Computed values

Formula, Symmetry, Functional, Permittivity at 633 nm (ε1), Permittivity at 633 nm (ε2)
cubic LiFePt₆ intermetallic, Fm-3m, r2SCAN, -15, 29
orthorhombic Y₂IrB₆ (yttrium iridium boride), Pbam, r2SCAN, 10, 14
hexagonal LaRh₆SiAs₃, P-6m2, r2SCAN, 8.1, 23
orthorhombic YAl intermetallic, Cmcm, r2SCAN, -2.2, 11
hexagonal YHfNi₂P₂ (yttrium hafnium nickel phosphide), P6₃/mmc, r2SCAN, 0.49, 12
monoclinic CaNi₃ZnAl intermetallic, P2/m, r2SCAN, -5.7, 16
Ba2MgAu3Sn4, P-4m2, r2SCAN, 1.1, 15
MgPd2Zn2Ga2, R-3m, r2SCAN, -6.3, 21
Ca2YPd3, Cmmm, r2SCAN, -10, 8.5
tetragonal Ca₂Ni₃RhSb₄ (calcium nickel rhodium antimonide), P-4m2, r2SCAN, -3.2, 11
LaZn2AsN, Cmcm, r2SCAN, 3.8, 6.0
La4Rh3Ga16, P4/mmm, r2SCAN, -0.15, 27